Simulation summary

InCrTe4 (P2/m, #10); M06-SX; largest single-site spin moment (m_max) 3.367 Bohr magnetons
Mg2LaTaO6 (R-3), +2% uniaxial strain along [11-20]; HSE06; theoretical smallest direct gap 5.800 eV; energy relative to the unstrained structure 3.459 meV per atom; applied uniaxial stress (σ > 0 for tension) 4.539 GPa
Sn3Fe2Hf (Cmmm, #65); r2SCAN; density of electronic states g(E) within roughly 0.2 eV on either side of the Fermi level 0.711 states/eV per atom
Ga5PAs4 (Imm2, #44), +1.5% biaxial strain in the (001) plane; r2SCAN; distance from phosphorus to the furthest atom in its first coordination sphere 2.409 angstrom; out-of-plane strain normal to (001) -1.304 %
WMoHfN3 (Imm2, #44), at 5 GPa; rev-vdW-DF2; density of electronic states g(E) within roughly 0.2 eV on either side of the Fermi level 0.517 states/eV per atom
Au5Li (P2/m, #10); MACE-MPA-0 (machine-learned potential); lowest optical-branch frequency at the BZ center (negative for an imaginary mode) 55.19 cm-1
Y3P2 (R-3m, #166); HSE06; density of electronic states g(E) within roughly 0.2 eV on either side of the Fermi level 0.580 states/eV per atom
InAl4P4As (Imm2); r2SCAN; lattice parameter a 3.949 angstrom; b lattice parameter 3.959 angstrom; lattice constant c 28.01 angstrom; density ρ 3.197 g cm⁻³; mean nearest-neighbour (NN) spacing 2.403 angstrom
ZnHF (Pmn21, #31); WC; energy at which optical absorption first reaches 10 per micrometre 3.075 eV; R at 589 nm 16.46 %; real part of the complex refractive index at 589 nm 2.366; absorption index k at 589 nm 0.000; real part of the complex refractive index at 193 nm 1.751; absorption index k at 193 nm 0.869
TlTmTe2 (R-3m, #166); HSEsol (remark: not the ground state); net magnetic moment μ 0.50 μB per atom
Hf4Ti2SiGe3 (Amm2), +2.4% uniaxial strain along [100], other dimensions held; HSE06; theoretical band-gap energy 0.00 eV
Cd4BeMgS6 (Cm, #8); HSE06; theoretical band-gap energy 2.93 eV
TiSHCl (R3m, #160), -1.6% biaxial strain in the (0001) plane; HSE06+D3; V/N 14.2 A^3/atom
CaS2C2O6Br6 (R-3, #148); SevenNet-0+D3(BJ) (machine-learned potential); bulk modulus B_0 19 GPa
GaAlAu2O4 (R-3m, #166); HSE12s; theoretical band-gap energy 1.59 eV
ilmenite-type ZnGeO3 (R-3, #148); HSE06+BSE; real part of the complex refractive index at 589 nm with excitonic effects 1.990